Computed values

crystal & symmetry & system & functional & result \\
\hline
CdGa$_4$Sb$_4$S & No. 160 & hole transport & HSE06 + spin-orbit coupling & S (600 K, doping 1e+18 cm⁻³) 394 μV K⁻¹; S (600 K, doping 1e+19 cm⁻³) 205 μV K⁻¹; S (600 K, doping 1e+20 cm⁻³) 81 μV K⁻¹ \\
η-Ta$_2$N$_3$ & - & hole transport & HSE06 + spin-orbit coupling & S (600 K, doping 1e+18 cm⁻³) 11 μV K⁻¹; S (600 K, doping 1e+19 cm⁻³) 11 μV K⁻¹; S (600 K, doping 1e+20 cm⁻³) 11 μV K⁻¹; S (600 K, doping 1e+21 cm⁻³) 8 μV K⁻¹ \\